orthorhombic nickel arsenate, transition: either by r2SCAN+U fit to orders -> Curie–Weiss temperature ΘCW from exchange parameters fitted to magnetic orderings -19 K